Formula  Space group  System  Theory  Remark  Result  experimental value
Ge3C2S2  P3  neutral V_Ge center (3-fold site), 28-atom cell, from the pure elements  r2SCAN+D3(BJ)  doubtful: it includes the strain energy of another functional's geometry  formation energy 1.85 eV  -
Si6GeCSn4  C2  -  DFT-PBEsol  -  density 4.494 g/cm³; mean distance to the nearest neighbour 2.325 Å; lattice constant a 5.649 Å; lattice constant b 16.84 Å; lattice constant c 5.654 Å; β of the conventional cell 90.30 °  -
chalcopyrite MgSiN2  -  (110) facet, 9.8 Å film  SCAN  -  electron affinity 2.55 eV  -
PtSSe  P3m1  Cl_Se center (site 3 of 4), 1 in 12  rev-vdW-DF2  doubtful: the average over energy may be far from the value at the Fermi level itself, and can even change the other way  density of states within about 0.4 eV of the Fermi level 0.231 states/eV per atom  -
Sc2YN3  P-3m1  (10-10) facet, 11.3 Å film  DFT-PBEsol  -  electron affinity 3.14 eV  -
ordered Ge0.7Si0.3  Imm2  -  DFT-PBEsol  -  lattice constant a 3.970 Å; lattice constant b 19.81 Å; lattice constant c 5.601 Å  -
FeNiAs4  R-3m  -  DFT-PBEsol  -  density of states within about 0.4 eV of the Fermi level 0.578 states/eV per atom  -
YCoGa5  P4/mmm  Fe substituting for Co, 1 in 4  DFT-PBE  -  density of states within about 0.4 eV of the Fermi level 0.361 states/eV per atom  -
marcasite-type CuSe2  -  (010) facet, 12.2 Å film  DFT-PBE  -  density of states within about 0.2 eV of the Fermi level 0.511 states/eV per atom  -
CuO  P4_2/mmc  (101) facet, 10.1 Å film  PBE+D3(BJ)  -  density of states within about 0.2 eV of the Fermi level 0.563 states/eV per atom  -
LiAsF6  R-3  Ru substituting for As, 1 in 4  DFT-PBE  -  net spin moment of the cell 3 μB  -
ordered Hf0.5Zr0.5S2  P-3m1  P_S center (next to 3 Hf), under +1.5% of biaxial strain in the (0001) plane, 1 in 16  hybrid DFT (HSE06)  doubtful  net spin moment of the cell 0.500 μB; largest spin moment on one atom 0.123 μB  -
Co3Se4  -  thin (001)-oriented layer, about 11 Å thick  DFT-PBEsol  doubtful  largest spin moment on one atom 0.000 μB  -
ordered NbAs0.5P0.5  Imm2  -  PET-MAD-S 1.6 (machine-learned potential)  -  shear modulus (Hill average) 92.85 GPa; Young's modulus (Hill average) 234.1 GPa; Poisson's ratio (Hill average) 0.261  -
InP  -  (110) facet, 8.4 Å film  PBE+D3(BJ)  doubtful: it includes the strain energy of another functional's geometry  surface energy 0.79 J/m2  surface energy 0.86 J/m² ((110) face, fracture surface energy)
W2MoSi6  C2/m  -  DFT-PBEsol  -  density of states within about 0.2 eV of the Fermi level 0.085 states/eV per atom  -
α-PbO2-type TiO2  -  (100) facet, 11.3 Å film  DFT-PBEsol  -  ionization potential 7.77 eV  TiO2 (phase not stated): ionisation energy 7.3 eV
B3 ZnO  -  (110) facet, 9.7 Å film  DFT-PBEsol  -  ionization potential 6.03 eV  ZnO (P63mc): ionisation energy 7.3 eV (n-type, depends on adsorbed gases)
normal spinel MgAl2O4  -  -  DFT-PBEsol  -  lattice constant a 8.111 Å; density 3.542 g/cm³; mean distance to the nearest neighbour 1.928 Å; mean distance from Mg to its 4 nearest neighbours 1.945 Å  a = 8.102 Å (spinel), density 3.58 g/cm³ (spinel, transparent ceramic)
Ge2Al2S5  P-3m1  2D form, 1 layer  DFT (LDA)  -  ionization potential 5.57 eV  -
CuSnO2  P4mm  -  MACE-MPA-0 (machine-learned potential)  doubtful: it includes the strain energy of another functional's geometry  formation energy -0.95 eV/atom  -
hydrophilite (CaCl2)  -  (001) facet, 8.2 Å film  hybrid DFT (HSE06)  -  electron affinity 1.69 eV  -
ordered MoS0.75Se0.75Te0.5  Pm  neutral V_Te center (site 2 of 2), 24-atom cell, from the pure elements  optB86b-vdW  doubtful: it includes the strain energy of another functional's geometry  formation energy 1.54 eV  -
PdNi  R-3m  Al_Ni center, 25% Al  RPBE  -  net spin moment of the cell 2.007 μB; largest spin moment on one atom 0.595 μB  -
ordered Zn0.5Hg0.5Se0.5Te0.5  R3m  (11-20) facet, 8.6 Å film  optB86b-vdW  -  electron affinity 4.35 eV  -
CoNiSi2  P4/mmm  (110) facet, 11.8 Å film  SevenNet-0 (machine-learned potential)  -  surface energy 0.39 J/m2  -
ordered InGa0.5Al0.5O3  P-6m2  Zn_Ga center, 1 in 4  MACE-MPA-0+D3(BJ) (machine-learned potential)  -  substitution energy 2.00 eV  -
SrCu2N2  P2/m  (110) surface, 10.0 Å film  DFT (r2SCAN)  -  surface energy 0.17 J/m2  -
YCo2Au2As2  Pm  -  DFT (r2SCAN)  -  density of states within about 0.4 eV of the Fermi level 0.541 states/eV per atom; spin polarisation near the Fermi level -39.18 %  -
ScTeI  -  2D form  DFT-PBEsol  -  lattice constant a 4.055 Å; height between the outermost atoms 3.427 Å  -
AgAu  -  thin (101)-oriented layer, about 10 Å thick ({111} on the underlying cubic axes)  DFT-PBE  -  density of states within about 0.2 eV of the Fermi level 0.312 states/eV per atom  -
NbC  F-43m  (110) facet, 8.5 Å film  DFT-PBE  -  density of states within about 0.2 eV of the Fermi level 0.422 states/eV per atom  -